First-principles data

We ran PBE+D3(BJ) on Fe2AsCl (P4mm) and found that its D(E) averaged from about 0.2 eV below to about 0.2 eV above E$_F$ is 0.474 states/eV per atom, its average v$_F$ is 3.060 10⁵ m/s, its near-E$_F$ spin polarization is 22.97 % and its largest atomic spin magnetic moment is 2.287 μ_B.